Simulation summary

MgAl₂O₄ (magnesium aluminate) in I4₁/amd, (001)-oriented surface by DFT-r2SCAN (remark: may be polar) => surface energy per unit area 2.22 J m⁻² [experimental value: MgAl2O4 (spinel, Fd-3m): mean surface energy 1.8 J/m² (surface enthalpy, derived indirectly, oxide melt solution calorimetry)]
zinc rhodium telluride (ZnRhTe) in P3̄m1 by r²SCAN+D4 => formation energy per atom -0.31 eV/atom